Calculated properties

[r2SCAN with HSE06 band edges] ordered Hf0.25Zr0.75O2 in I-42m, Zr monovacancy (V_Zr), 2b position, fractional coordinates 0, 0, 0.5: unpaired electrons (charge +4) = 0.00, unpaired electrons (charge +3) = 1, unpaired electrons (charge +2) = 0.00, unpaired electrons (charge +1) = 1, unpaired electrons (charge 0) = 0.00, unpaired electrons (charge -4) = 0.00